DFT results

Formula & Space group & Method & Result \\
\hline
MgMnSe2 & R-3m & r2SCAN+DMFT at 600 K with no U on the anions & absorption coefficient at 633 nm by DMFT 0.0 per μm; reflectance at 633 nm by DMFT 19 % \\
scandium chromite & Pnma, No. 62 & r2SCAN+DMFT at 600 K with no U on the anions & absorption coefficient at 633 nm by DMFT 0.0 per μm \\